Calculated properties

Crystal & Symmetry & Case & Theory & Absolute Seebeck coefficient S(T = 900 K) at doping level N = 1e+18 cm⁻³ [uV/K] & Absolute Seebeck coefficient S(T = 900 K) at doping level N = 1e+19 cm⁻³ [uV/K] & Absolute Seebeck coefficient S(T = 900 K) at doping level N = 1e+20 cm⁻³ [uV/K] & Absolute Seebeck coefficient S(T = 900 K) at doping level N = 1e+21 cm⁻³ [uV/K] \\
\hline
Ba3GeO5 & P-43m & holes & r²SCAN + spin-orbit coupling & 850 & 651 & 453 & 252 \\